Computed values

* NaCuZnSnS₄ (I4̄): r2SCAN calculated band gap Eg 0.84 eV
* WMoSeTe3, S substituting for Te (site 1 of 3) in a sheet, 1 in 18: PET-OMAD-S (machine-learned potential) substitution energy -1.24 eV
* In₅Sb₂PS₃ (Pmm2): sX-LDA calculated band gap Eg 0.37 eV
* 2H-WTe₂, 2D sheet, 3-layer: r²SCAN+rVV10 average distance from each atom to its closest neighbor 2.726 Å, thickness between the outermost atoms 17.83 Å, mean interlayer d-spacing 7.114 Å
* Ta2VO6 (C2/m): r²SCAN-L highest spin magnetic moment among all atomic sites 2.622 μ_B
* Ca2WO3F4 (Cc): PBEsol formation enthalpy -3.13 eV per atom
* SrPb₂Te₃ (strontium lead telluride) (P3̄m1), (112̄0) slab, 4.6 Å thick layer: PBEsol ionization energy 4.84 eV
* intermetallic Mg₄MnNi₇ (P2/m), pair in the far arrangement: MS1 (remark: doubtful) spin polarisation in the vicinity of the Fermi level -11.64 %, total spin moment per cell 11.82 μ_B
* Ag2CuIn4 (C2/m), (001) surface, 5.4 Å film: r²SCAN+rVV10+SOC electron work function 4.28 eV
* Sc₃S₄ (scandium sulfide) (I4/mmm), neutral S vacancy (V_S) (4-fold site), Sc-rich environment, 35 atoms per supercell: TM (remark: doubtful: it includes the strain energy of another functional's geometry) ΔEf 0.94 eV
* kesterite-type Cu₂ZnGeS₄: EV93 calculated width of the largest electronic gap close to EF 1.043 eV, calculated occupied-unoccupied gap 1.043 eV [experiment: optical gap 1.85 eV (kesterite, powder, 298 K, direct-transition Tauc plot, synthesized with 5% sulfur excess, diffuse reflectance)]
* ScAgTiS4 (Imma), Sb substituting for Ti, 1 in 4: rMS-RPBEl (remark: doubtful) total spin moment per cell 0.263 μ_B, highest spin magnetic moment among all atomic sites 0.058 μ_B
* Hf₃Zr₃NiSb₂ (hafnium zirconium nickel antimonide) (P31m), neutral Sb vacancy (V_Sb), supercell size: 27 atoms, reference: pure elements: PBEsol ΔEf 4.48 eV
* CrW₇B₈ (chromium tungsten boride) (C2): SevenNet-0 (machine-learned potential) V/N 10.4 A^3/atom
* intermetallic Zr₃PtPd₂Al₃ (P6̄2m): PBEsol formation enthalpy -0.86 eV per atom
* ScInMnSe3 (Cmcm), (110) surface, 7.4 Å film: HSE06 (remark: not the ground state) net spin moment 0.83 μB/atom